Computed values

When cubic potassium hexabromorhenate in Fm-3m (ε_biax = -1% in the (111) plane) is calculated with HSE06@PBE (remark: not the ground state), the maximum atom-resolved spin moment is 2.207 Bohr magnetons.

We ran DFT (PBE) on Hf9Mo3CrGa in P63/mmc and found that its maximum atom-resolved spin moment is 0.000 Bohr magnetons.